Computed values

Crystal	System	Functional	Remark	Result
amorphous 1:3:6 indium-gallium-zinc oxide	O atom (neighbours Ga at 1.90 Å (which has 4 O), Zn at 2.02 Å (4 O), In at 2.10 Å (5 O), Zn at 2.41 Å (5 O); 2.47 Å from the defect) at an O vacancy (charge 0; the missing O was bonded to 1 In, 1 Ga and 2 Zn; nearest metals Zn at 1.6 Å, Zn at 1.7 Å, In at 2.2 Å, Ga at 2.4 Å and Zn at 2.8 Å)	DFT-r2SCAN	such values missed their lab check; a learned potential made the glass	¹⁷O QCC (C_Q) 4.67 MHz; electric field gradient asymmetry parameter 0.41
amorphous In-Ga oxide (In:Ga = 2:1)	O atom (bonded to 2 In and 1 Ga; 2.55 Å from the defect) at an O vacancy holding two H (charge 0; as two H on metals; the missing O was bonded to 1 In and 2 Ga; nearest metals Ga at 1.9 Å, Ga at 2.0 Å, In at 2.5 Å, In at 3.1 Å and In at 3.3 Å)	HSE06 on r²SCAN geometries	such values missed their lab check; a learned potential made the glass	¹⁷O QCC (C_Q) 4.95 MHz
gallium zinc oxide (amorphous, 5 Ga per 1 Zn)	O atom (bonded to 2 Ga and 1 Zn at 1.83 to 1.88 Å), defect-free, quenched sample 8	HSE06 on r²SCAN geometries	such values missed their lab check; a learned potential made the glass	¹⁷O QCC (C_Q) 4.94 MHz
gallium zinc oxide (amorphous, 2 Ga per 1 Zn)	O atom (neighbours Ga at 1.82 Å (which has 4 O), Ga at 1.83 Å (4 O), Zn at 2.02 Å (4 O); 2.28 Å from the defect) at an O vacancy (charge +2; the missing O was bonded to 3 Ga; nearest metals Ga at 2.3 Å, Ga at 2.4 Å, Ga at 2.7 Å, Zn at 2.9 Å and Ga at 3.1 Å)	DFT-r2SCAN	such values missed their lab check; a learned potential made the glass; includes a lasting rearrangement of the glass	¹⁷O QCC (C_Q) 5.53 MHz; electric field gradient asymmetry parameter 0.74
amorphous In-Zn oxide (In:Zn = 1:5)	O atom (bonded to 4 Zn; 2.88 Å from the defect) at two interstitial H from a split H2 (charge 0; as one H on metal and a hydroxyl; the metals nearest to either H are Zn at 1.6 Å, Zn at 2.4 Å, Zn at 2.5 Å, In at 2.6 Å and In at 2.7 Å)	HSE06 on r²SCAN geometries	such values missed their lab check; a learned potential made the glass; includes a lasting rearrangement of the glass	¹⁷O QCC (C_Q) -1.51 MHz
amorphous In-Zn oxide (In:Zn = 1:2)	O atom (bonded to 2 In and 2 Zn; 2.86 Å from the defect) at an O vacancy holding two H (charge +2; as one H on metal and a hydroxyl; the missing O was bonded to 2 In and 2 Zn; nearest metals Zn at 1.9 Å, In at 2.4 Å, Zn at 2.7 Å, In at 2.7 Å and Zn at 3.1 Å)	DFT-r2SCAN	such values missed their lab check; a learned potential made the glass	¹⁷O QCC (C_Q) 3.35 MHz; electric field gradient asymmetry parameter 0.27
amorphous 10:1:1 indium-gallium-zinc oxide	O atom (bonded to 3 In and 1 Ga at 1.87 to 2.44 Å), defect-free, quenched sample 7	HSE06 on r²SCAN geometries	such values missed their lab check; a learned potential made the glass	¹⁷O QCC (C_Q) 3.58 MHz
In2O3 in the amorphous phase	O atom (bonded to 4 In at 2.10 to 2.19 Å), defect-free, quenched sample 7	DFT-r2SCAN	such values missed their lab check; a learned potential made the glass	¹⁷O QCC (C_Q) -1.60 MHz; electric field gradient asymmetry parameter 0.47
amorphous 2:3:1 indium-gallium-zinc oxide	O atom (bonded to 2 In and 1 Ga; 3.89 Å from the defect) at an O vacancy (charge +2; the missing O was bonded to 4 In; nearest metals In at 2.0 Å, In at 2.3 Å, In at 2.3 Å, In at 2.4 Å and Ga at 3.8 Å)	HSE06 on r²SCAN geometries	such values missed their lab check; a learned potential made the glass; includes a lasting rearrangement of the glass	¹⁷O QCC (C_Q) 5.29 MHz
indium zinc oxide (amorphous, 1 In per 3 Zn)	O atom (bonded to 1 In and 3 Zn; 2.78 Å from the defect) at an O vacancy holding one H (charge -1; as H on metal; the missing O was bonded to 1 In and 3 Zn; nearest metals Zn at 1.5 Å, Zn at 1.9 Å, In at 2.2 Å, Zn at 2.7 Å and Zn at 2.9 Å)	LAK on r²SCAN geometries	such values missed their lab check; a learned potential made the glass; it may ionize in a larger cell; metals trap two of the electrons, and in HSE06 such forms are almost never as stable as charge +1	¹⁷O QCC (C_Q) -2.30 MHz
amorphous In-Ga-Zn oxide (In:Ga:Zn = 1:4:1)	O atom (bonded to 1 In, 1 Ga and 1 Zn; 2.44 Å from the defect) at interstitial H (charge -1; as H on metal; nearest metals Zn at 1.7 Å, In at 1.8 Å, Ga at 2.8 Å, Ga at 2.9 Å and Ga at 3.4 Å)	DFT-r2SCAN	such values missed their lab check; a learned potential made the glass; usually not the lowest form at this charge; the sign means little, as η is near 1	¹⁷O QCC (C_Q) -3.73 MHz; electric field gradient asymmetry parameter 0.96
indium gallium oxide (amorphous, 1 In per 2 Ga)	O atom (bonded to 1 In and 2 Ga at 1.85 to 2.13 Å) (the 3rd highest in coupling of 3 such), defect-free, quenched sample 8	HSE06 on r²SCAN geometries	such values missed their lab check; a learned potential made the glass; the sign means little, as η is near 1	¹⁷O QCC (C_Q) 4.80 MHz
amorphous 1:1:4 indium-gallium-zinc oxide	O atom (bonded to 1 In and 3 Zn; 3.20 Å from the defect) at an O vacancy (charge 0; the missing O was bonded to 4 Zn; nearest metals Zn at 1.6 Å, Zn at 1.7 Å, Zn at 1.8 Å, Zn at 1.8 Å and Ga at 3.5 Å)	LAK on r²SCAN geometries	such values missed their lab check; a learned potential made the glass	¹⁷O QCC (C_Q) -1.95 MHz
amorphous 1:2:1 indium-gallium-zinc oxide	O atom (bonded to 1 In, 2 Ga and 1 Zn; 3.03 Å from the defect) at interstitial H (charge +1; as a hydroxyl; nearest metals Zn at 2.4 Å, Ga at 2.4 Å, In at 2.6 Å, In at 2.6 Å and In at 2.7 Å)	HSE06 on r²SCAN geometries	such values missed their lab check; a learned potential made the glass	¹⁷O QCC (C_Q) -2.84 MHz
amorphous Ga-Zn oxide (Ga:Zn = 1:5)	O atom (bonded to 4 Zn; 3.55 Å from the defect) at an O vacancy (charge +2; the missing O was bonded to 1 Ga and 3 Zn; nearest metals Zn at 2.0 Å, Zn at 2.4 Å, Zn at 2.6 Å, Ga at 2.6 Å and Zn at 3.0 Å)	HSE06 on r²SCAN geometries	such values missed their lab check; a learned potential made the glass	¹⁷O QCC (C_Q) -2.47 MHz
indium zinc oxide (amorphous, 1 In per 1 Zn)	O atom (bonded to 3 In and 1 Zn; 3.14 Å from the defect) at an O vacancy holding two H (charge +2; as one H on metal and a hydroxyl; the missing O was bonded to 2 In and 2 Zn; nearest metals Zn at 1.9 Å, In at 2.1 Å, Zn at 2.6 Å, In at 3.0 Å and In at 3.6 Å)	HSE06 on r²SCAN geometries	such values missed their lab check; a learned potential made the glass	¹⁷O QCC (C_Q) -1.58 MHz
amorphous 3:2:1 indium-gallium-zinc oxide	O atom (bonded to 3 In and 1 Zn; 2.55 Å from the defect) at an O vacancy holding two H (charge 0; as two H on metals; the missing O was bonded to 2 In and 1 Ga; nearest metals Ga at 2.0 Å, In at 2.0 Å, In at 2.2 Å, Ga at 3.2 Å and Ga at 3.4 Å)	LAK on r²SCAN geometries	such values missed their lab check; a learned potential made the glass; the sign means little, as η is near 1	¹⁷O QCC (C_Q) -1.31 MHz
amorphous In-Ga oxide (In:Ga = 1:5)	O atom (bonded to 1 In and 2 Ga; 3.42 Å from the defect) at an O vacancy with one H 3.0 Å away (charge -1; as H on metal; the missing O was bonded to 3 Ga; the metals nearest to the vacant site are Ga at 1.4 Å, Ga at 1.7 Å, Ga at 2.2 Å, Ga at 3.5 Å and Ga at 3.5 Å)	DFT-r2SCAN	such values missed their lab check; a learned potential made the glass; metals trap two of the electrons, and in HSE06 such forms are almost never as stable as charge +1; includes a lasting rearrangement of the glass	¹⁷O QCC (C_Q) 4.48 MHz; electric field gradient asymmetry parameter 0.14
amorphous Ga-Zn oxide (Ga:Zn = 1:1)	O atom (bonded to 3 Ga; 2.96 Å from the defect) at an O vacancy with one H 3.9 Å away (charge -1; as H on metal; the missing O was bonded to 3 Ga; the metals nearest to the vacant site are Ga at 1.3 Å, Ga at 1.5 Å, Zn at 1.8 Å, Zn at 3.2 Å and Zn at 3.3 Å)	DFT-r2SCAN	such values missed their lab check; a learned potential made the glass; metals trap two of the electrons	¹⁷O QCC (C_Q) 5.12 MHz; electric field gradient asymmetry parameter 0.13
indium gallium oxide (amorphous, 1 In per 1 Ga)	O atom (bonded to 2 In and 1 Ga; 2.83 Å from the defect) at an O vacancy holding two H (charge 0; as two H on metals; the missing O was bonded to 2 In and 2 Ga; nearest metals Ga at 2.2 Å, Ga at 2.2 Å, In at 2.3 Å, In at 2.8 Å and In at 3.4 Å)	DFT-r2SCAN	such values missed their lab check; a learned potential made the glass	¹⁷O QCC (C_Q) 5.58 MHz; electric field gradient asymmetry parameter 0.32
amorphous 2:1:3 indium-gallium-zinc oxide	O atom (bonded to 4 Zn; 3.45 Å from the defect) at an O vacancy (charge +2; the missing O was bonded to 2 In and 2 Zn; nearest metals In at 2.3 Å, In at 2.6 Å, Zn at 2.7 Å, Zn at 3.0 Å and Zn at 3.1 Å)	HSE06 on r²SCAN geometries	such values missed their lab check; a learned potential made the glass	¹⁷O QCC (C_Q) 2.32 MHz
amorphous In-Ga-Zn oxide (In:Ga:Zn = 2:1:1)	O atom (bonded to 2 Ga and 1 Zn; 2.93 Å from the defect) at an O vacancy with one H 2.3 Å away (charge -1; as H on metal; the missing O was bonded to 1 In, 1 Ga and 1 Zn; the metals nearest to the vacant site are Ga at 1.6 Å, In at 1.8 Å, Zn at 2.6 Å, Zn at 2.9 Å and Ga at 3.4 Å)	HSE06 on r²SCAN geometries	such values missed their lab check; a learned potential made the glass; metals trap two of the electrons, and in HSE06 such forms are almost never as stable as charge +1	¹⁷O QCC (C_Q) 5.02 MHz
amorphous 2:1:2 indium-gallium-zinc oxide	O atom (bonded to 3 In and 1 Zn; 2.97 Å from the defect) at interstitial H (charge -1; as a hydroxyl; nearest metals In at 2.7 Å, Zn at 2.7 Å, Zn at 2.7 Å, Ga at 2.9 Å and Zn at 3.0 Å)	HSE06 on r²SCAN geometries	such values missed their lab check; a learned potential made the glass; metals trap two of the electrons, and in HSE06 such forms are almost never as stable as charge +1; includes a lasting rearrangement of the glass	¹⁷O QCC (C_Q) 4.59 MHz
amorphous 1:3:2 indium-gallium-zinc oxide	O atom (bonded to 2 Ga and 1 Zn at 1.82 to 1.98 Å), defect-free, quenched sample 8	HSE06 on r²SCAN geometries	such values missed their lab check; a learned potential made the glass	¹⁷O QCC (C_Q) 5.64 MHz
amorphous In-Ga-Zn oxide (In:Ga:Zn = 5:1:6)	O atom (bonded to 1 In and 3 Zn; 2.89 Å from the defect) at an O vacancy holding one H (charge -1; as H on metal; the missing O was bonded to 1 In and 2 Zn; nearest metals Zn at 1.9 Å, Zn at 2.0 Å, In at 2.4 Å, In at 2.7 Å and Zn at 2.8 Å)	LAK on r²SCAN geometries	such values missed their lab check; a learned potential made the glass; metals trap two of the electrons, and in HSE06 such forms are almost never as stable as charge +1	¹⁷O QCC (C_Q) -1.92 MHz
amorphous In-Ga-Zn oxide (In:Ga:Zn = 1:1:2)	O atom (bonded to 1 In, 1 Ga and 1 Zn; to 1 In, 1 Ga and 2 Zn without the defect; 2.44 Å from the defect) at an O vacancy holding one H (charge +1; as H on metal; the missing O was bonded to 1 In and 2 Zn; nearest metals Zn at 1.9 Å, Zn at 1.9 Å, In at 2.8 Å, Ga at 3.2 Å and Ga at 3.4 Å)	DFT-r2SCAN	such values missed their lab check; a learned potential made the glass	¹⁷O QCC (C_Q) 4.67 MHz; electric field gradient asymmetry parameter 0.74
amorphous In-Ga-Zn oxide (In:Ga:Zn = 4:1:1)	O atom (bonded to 3 In and 1 Ga at 1.94 to 2.30 Å), defect-free, quenched sample 6	DFT-r2SCAN	such values missed their lab check; a learned potential made the glass	¹⁷O QCC (C_Q) -2.38 MHz; electric field gradient asymmetry parameter 0.43
indium zinc oxide (amorphous, 2 In per 1 Zn)	O atom (bonded to 4 In; 3.79 Å from the defect) at interstitial H (charge -1; as H on metal; nearest metals In at 1.8 Å, In at 2.1 Å, In at 2.4 Å, Zn at 3.0 Å and Zn at 3.1 Å)	HSE06 on r²SCAN geometries	such values missed their lab check; a learned potential made the glass; usually not the lowest form at this charge	¹⁷O QCC (C_Q) 1.95 MHz
amorphous 3:1:1 indium-gallium-zinc oxide	O atom (bonded to 3 In; 2.60 Å from the defect) at an O vacancy (charge +2; the missing O was bonded to 1 In and 2 Ga; nearest metals Ga at 2.1 Å, Ga at 2.2 Å, In at 2.8 Å, In at 3.4 Å and In at 3.5 Å)	LAK on r²SCAN geometries	such values missed their lab check; a learned potential made the glass	¹⁷O QCC (C_Q) 4.29 MHz
amorphous Ga2O3	O atom (bonded to 3 Ga at 1.84 to 2.14 Å), defect-free, quenched sample 8	HSE06 on r²SCAN geometries	such values missed their lab check; a learned potential made the glass	¹⁷O QCC (C_Q) 4.96 MHz
amorphous In-Zn oxide (In:Zn = 5:1)	O atom (bonded to 3 In and 1 Zn; 3.67 Å from the defect) at an O vacancy holding one H (charge -1; as H on metal; the missing O was bonded to 3 In; nearest metals In at 1.7 Å, In at 2.0 Å, In at 2.3 Å, In at 2.9 Å and Zn at 3.4 Å)	LAK on r²SCAN geometries	such values missed their lab check; a learned potential made the glass; the structure isn't a minimum in HSE06; it may ionize in a larger cell; metals trap two of the electrons, and in HSE06 such forms are almost never as stable as charge +1; the sign means little, as η is near 1	¹⁷O QCC (C_Q) -1.93 MHz
amorphous Ga-Zn oxide (Ga:Zn = 1:2)	O atom (bonded to 4 Zn at 1.92 to 2.11 Å), defect-free, quenched sample 7	DFT-r2SCAN	such values missed their lab check; a learned potential made the glass	¹⁷O QCC (C_Q) 1.71 MHz; electric field gradient asymmetry parameter 0.44